Task: estimate the HSE06-D3(BJ) on r²SCAN+rVV10 geometries result for one CH4 molecule on free-standing monolayer h-BN with a 16-atom hole (four rings, fused as in pyrene) whose 10 rim atoms each carry one H (the relaxed defect's two sides differ, and one is called the upper, in its physisorption well on the way in from above).
Answer: calculated Γ–Γ electronic gap with 122 membrane atoms per supercell 5.78 eV